DFT results

## Rb3CoAg2H9 in R-3m
r²SCAN results
absorption of a small sphere in water (400 to 700 nm): 7.2 μm²/μm³
absorption of a small sphere in water (700 to 1350 nm): 6.4 μm²/μm³

## TaW3Mo8 in Immm
r²SCAN results
nearest neighbours (Mo–Mo): 2.71 Å
nearest neighbours (W–Mo): 2.74 Å
nearest neighbours (Ta–Mo): 2.75 Å

## LaMg3Bi3 in R-3
r²SCAN+rVV10 results
field gradient Vzz (La): 0.30 ×10²¹ V/m²
field gradient's asymmetry (La): 0.00
quadrupole coupling size (La): 1.51 MHz
highest NQR line (La): 0.324 MHz
field gradient Vzz (Mg): -0.37 ×10²¹ V/m²
field gradient's asymmetry (Mg): 0.10

## Na2SrZnSb2 in Pmc21
r²SCAN+rVV10 results
elastic constant (C44): 18.9 GPa
elastic constant (C55): 25.7 GPa
elastic constant (C66): 11.7 GPa

## Y2RuGa6 in P-3m1
r²SCAN results
volume: 18.2 Å³/atom

## Sr3CuSb2O9 in C2/m
r²SCAN shifted to the HSE06 gap results
refractive index at 589 nm (at 16° from c): 2.06
refractive index at 589 nm (along b): 2.08
refractive index at 589 nm (at 19° from a): 2.09

## Pb2AcUS6 in R3
r²SCAN+rVV10 results
electron density of states mass: 9.6 m_e
effective density of conduction states at 300 K: 7.5e+20 per cm³
distance to the next conduction band of its spin: 0.02 eV
hole density of states mass: 15 m_e
effective density of valence states at 300 K: 1.4e+21 per cm³
distance to the next valence band of its spin: 0.11 eV

## Rb2CdPH in P2_1/m
r²SCAN+rVV10 results
quadrupole coupling size (H): 0.029 MHz
highest NQR line (H): 0.023 MHz

## SmIr2Si2 in P4/nmm
r²SCAN results
colour CIELAB (L*): 76
colour CIELAB (a*): -1
colour CIELAB (b*): 6
colour CIELAB (C*): 6

## Cu3Ga3Te4Se2 in Cc
r²SCAN+rVV10 results
band centre from the valence band top (filled shells, Te 5s): -11.85 eV
electrons per atom (filled shells, Te 5p): 4.4
band centre from the valence band top (filled shells, Te 5p): -3.41 eV
electrons per atom (filled shells, Se 4p): 4.6
band centre from the valence band top (filled shells, Se 4p): -4.07 eV

## BaPt3 in R-3m
r²SCAN results
nearest neighbours (Pt–Pt): 2.65 Å
nearest neighbours (Ba–Pt): 2.97 Å

## La3AcH8 in Pm-3m
r²SCAN results
unscreened plasma energy of free electrons: 3.92 eV
lowest plasmon: 1.35 eV
width of clear window above plasmon: 0.23 eV
sunlight absorbed by an opaque piece: 59 %
daylight through a 10 nm film: 56 %
mean interband ε2 from 800 to 2500 nm: 0.11

## C7H8S in P2_1/c
HSE06 results
computed least direct gap: 4.79 eV
computed band gap with spin-orbit coupling: 4.72 eV

## V2CrCo in P4/mmm
r²SCAN results
volume: 12.2 Å³/atom

## Zn2V3O8 in R-3m
r²SCAN+U results
energy above hull: 68 meV/atom
density: 4.84 g/cm³

## CaBiFe2O6 in I4mm
r²SCAN+U results
mean Bader basin volume (Ca): 12.5 Å³
mean Bader basin volume (Bi): 17.7 Å³
mean Bader basin volume (Fe): 6.9 Å³
mean Bader basin volume (O): 12.3 Å³